NaTlTe2 (space group P-4m2); r2SCAN; enthalpy of formation: -0.49 eV/atom
KBrCl2 (space group No. 166); vdW-DF-cx; enthalpy of formation: -1.35 eV/atom
AgCuAl2 (space group No. 67); HSE06 (remark: doubtful: it includes the strain energy of another functional's geometry); enthalpy of formation: -0.03 eV/atom
SrZrO3 (space group R-3c); PBEsol; enthalpy of formation: -3.41 eV/atom [measured: SrZrO3 (Pnma): formation enthalpy = -1767.3 kJ/mol, or -3.6634 eV/atom (298 K)]
barium zincate (space group No. 166); HSE06; enthalpy of formation: -2.01 eV/atom
ordered Ba0.5Sr0.5In0.75Ga0.25Al (space group No. 107); PET-OMat-S (machine-learned potential); enthalpy of formation: -0.34 eV/atom
ordered Cu4Sn0.5Si0.5 (space group No. 83); PBEsol; enthalpy of formation: -0.04 eV/atom
ordered Mg0.4Zn0.6S0.6Te0.4 (space group No. 160); PBEsol; enthalpy of formation: -0.77 eV/atom
CaOF (space group No. 12); r2SCAN+D3(BJ); enthalpy of formation: -3.25 eV/atom
TaNb4CN4 (space group No. 156); PBEsol; enthalpy of formation: -1.13 eV/atom
ZrNiCu (space group No. 107); RPA@r2SCAN; enthalpy of formation: -0.30 eV/atom
Cu3BiS4 (space group No. 121); PBEsol+D3 (remark: doubtful: it includes the strain energy of another functional's geometry); enthalpy of formation: -0.30 eV/atom